Simulation summary

SiO2 film on the Si(110) substrate, O atom (bonded to 1 B at 1.35 Å and 1 Si at 1.60 Å with an angle of 151°; bonded to the added B; 4.2 Å into the amorphous SiO2 from the interface) at a Si dangling bond (backed by three O) with B in place of the Si (charge 0; 4.1 Å into the amorphous SiO2 from the interface) in a stack
functional: PBEsol ΔSCF on HSE06 geometries
remark: atoms' shifts narrowly missed their lab check; one small model of the interface
O 1s BE shift (reference: mean peak position inside the amorphous SiO2, defect absent): 0.02 eV
initial-state O 1s CLS vs. the mean line of the defect-free a-SiO2 interior: -0.08 eV
final-state relaxation component of the oxygen 1s photoemission shift from the average line inside the amorphous SiO2 before the defect is introduced: 0.10 eV

a-Al2O3/β-Ga2O3(-201), O atom (bonded to 1 H at 0.97 Å and 3 Ga at 1.92 to 2.21 Å; bonded to the added H; 5.8 Å into the β-Ga2O3 from the interface) at an O vacancy with added 2 H (charge +2; 2.4 Å into the β-Ga2O3 from the interface) in a stack
functional: PBEsol ΔSCF on HSE06 geometries
remark: atoms' shifts narrowly missed their lab check; one small model of the interface; the glass has partly ordered
O 1s CLS vs. the same atom with the defect absent: 2.57 eV
initial-state term of ΔE_B(O 1s) relative to the same atom in the defect-free model: 2.14 eV
contribution of final-state screening to the oxygen 1s XPS shift compared with the same atom without the defect: 0.43 eV